{"compound": "Be diffusion along the Σ5 (310)[001] symmetric tilt grain boundary in fcc Rh", "method": "r2SCAN", "remark": "this method missed its lab check", "E_m of the substitutional Be–Rh vacancy pair along [001] [eV]": 0.83, "E_m of the substitutional Be–Rh vacancy pair along [1-30] [eV]": 1.02, "migration energy of the Be interstitial or interstitialcy along [001] [eV]": 1.50, "migration energy of the Be interstitial or interstitialcy along [1-30] [eV]": 1.56}